{"formula": "LaAlO3", "sg": "P-1", "xc": "DFT-r2SCAN", "electron density-of-states effective mass [m_0]": 0.85, "electron effective density of states (Nc) at room temperature [per cm³]": 2e+19, "E_CB2 − E_CB1 [eV]": 0.12, "m_h* [m_0]": 9.6, "m_h* (DOS) [m_0]": 13, "valence band effective density of states N_v at room temperature [per cm³]": 1.2e+21}
{"formula": "Eu₂RhPdGa₄", "sg": "#38", "xc": "DFT-r2SCAN", "average Bader charge of Eu [e]": 1.30, "average Bader charge of Rh [e]": -1.17, "average Bader charge of Pd [e]": -1.09, "average Bader charge of Ga [e]": -0.08}
{"formula": "Na3Co(CO3)(PO4)", "sg": "P21", "xc": "r2SCAN+U shifted to the HSE06 gap", "n(0)": 1.59, "electronic dielectric constant": 2.53, "refractive index at a wavelength of 589 nm": 1.60, "double refraction at long wavelengths": 0.073, "optical birefringence at 589 nm": 0.077, "Abbe value": 60}
{"formula": "FeNb₂VSe₁₀", "sg": "#6", "xc": "r2SCAN+rVV10", "heat of formation [eV atom⁻¹]": -0.71}
{"formula": "Cs₄Tc₆S₁₃", "sg": "#15", "xc": "r2SCAN+SOC", "SOC-induced valence-band spin splitting [meV]": 0.00, "VB spin-splitting coefficient α [eV Å]": 0.00, "conduction-band spin splitting [meV]": 0.00, "spin-splitting strength α in the conduction band [eV Å]": 0.00}
{"formula": "RbBiSnBr₆", "sg": "#149", "xc": "r2SCAN+rVV10", "electron density-of-states effective mass [m_0]": 0.70, "electron effective density of states (Nc) at room temperature [per cm³]": 1.5e+19, "E_CB2 − E_CB1 [eV]": 0.42, "m_h* [m_0]": 4.8, "m_h* (DOS) [m_0]": 6.1, "valence band effective density of states N_v at room temperature [per cm³]": 3.8e+20}
{"formula": "Zr₂CoP", "sg": "#11", "xc": "DFT-r2SCAN", "shear modulus of elasticity [GPa]": 86.8, "elastic modulus [GPa]": 218, "lateral contraction ratio ν": 0.26, "mass density [g/cm³]": 6.77, "inverse volume compressibility [GPa]": 149, "A_U": 0.22}
{"formula": "Ba₂Ga₃Al₄Si", "sg": "#115", "xc": "DFT-r2SCAN", "mean atoms-in-molecules (AIM) basin volume for Ba [Å3]": 25.9, "mean atoms-in-molecules (AIM) basin volume for Ga [Å3]": 28.3, "mean atoms-in-molecules (AIM) basin volume for Al [Å3]": 14.8, "mean atoms-in-molecules (AIM) basin volume for Si [Å3]": 28.9}